Ga1 Rh1 Sr1 in Pnma | DFT (r2SCAN) | average Sr Bader charge 1.29 e | average Rh Bader charge -1.18 e | average Ga Bader charge -0.11 e